DFT results

When C$_{20}$H$_{16}$Br$_{4}$InS$_{8}$Se$_{8}$ (P$\bar{1}$) is calculated with r2SCAN+D3(BJ), the d$_{max}$ from In to its first coordination shell is 2.534 Å.
When As$_{4}$B$_{2}$In$_{3}$Sb (Imm2) (-1.2% [100] uniaxial strain) is calculated with r²SCAN, the d$_{max}$ from In to its first coordination shell is 2.785 Å and the average transverse strain is 0.379 %.
We ran r²SCAN on AlGaInIr$_{2}$PdTa$_{3}$ (Pm) (+0.75% [001] uniaxial strain) and found that its d$_{max}$ from In to its first coordination shell is 3.016 Å and its average transverse strain is -0.248 %.
We ran r²SCAN on ScIn2SiS2 (C2/c) (at 2 GPa) and found that its d$_{max}$ from In to its first coordination shell is 3.113 Å and its relative change in volume ΔV/V$_{0}$ is -3.314 %.